Calculations on MoNbP3V (R3) (-0.8% biaxial strain in the (0001) plane) with r²SCAN+D3(BJ)-ATM yield a calculated band gap of 0.00 eV.